| formula | space group | system | theory | remark | result |
|---|---|---|---|---|---|
| Mo3Pd | #223 | - | PET-OMat-S (machine-learned potential) | - | energy of formation 0.08 eV/atom |
| CsKLiBi | #160 | - | PET-OMat-S (machine-learned potential) | - | energy of formation -0.36 eV/atom |
| CdSnZn2Te4 | I-4 | - | PBEsol+D3(BJ) | without LO-TO splitting | top optical phonon 198 cm-1 |
| ZrPdAl | #194 | - | HSE06 hybrid DFT | - | density of states within about 0.2 eV of the Fermi level 0.348 states/eV per atom |
| Cs2Ag2HfSe3S | P1 | - | rev-vdW-DF2 | doubtful: it includes the strain energy of another functional's geometry | energy of formation -1.04 eV/atom |
| Li7O2I3 | #139 | - | vdW-DF3-opt1 | without LO-TO splitting | top optical phonon 583 cm-1 |
| Mn3ZnO4 | #215 | - | HISS | not the ground state; doubtful | calculated band gap 1.56 eV |
| PbAs2Te4 | #166 | - | r2SCAN+rVV10 | - | lowest optical phonon at the zone centre (negative if imaginary) 29.00 cm⁻¹ |
| Ca2PtO4 | Pbam | - | revM11 | - | calculated smallest direct gap 8.773 eV |
| CdPtSn2O6 | #65 | -1.5% [001] uniaxial strain | r2SCAN meta-GGA | - | density of states within about 0.2 eV of the Fermi level 0.061 states/eV per atom; energy relative to the unstrained cell 2.157 meV/atom; uniaxial stress, positive in tension -3.684 GPa |
| cobalt mononitride (CoN) | #216 | pressurized to 12 GPa | AM05 | - | volume 8.9 Å³/atom |
| carbon (C) | #227 | (110) in-plane biaxial strain of +2.4%, no out-of-plane cell relaxation | r2SCAN meta-GGA | - | mean distance to the nearest neighbour 1.555 Å; shortest distance from C to its first shell of neighbours 1.555 Å; longest distance from C to its first shell of neighbours 1.580 Å |
| In2BP3 | #119 | - | SOGGA | - | volume 19.8 Å³/atom |
| RbInC2O6 | #148 | - | GGA-PBEsol | without LO-TO splitting | top optical phonon 1396 cm-1 |
| As4S3O | P1 | +1.5% biaxial strain in the (001) plane | r2SCAN+D3(BJ) | - | volume 22.8 Å³/atom |
| Ge5S3Te2 | C2/m | - | r2SCAN meta-GGA | - | mean distance from the Ge site to its 6 nearest neighbours 2.855 Å |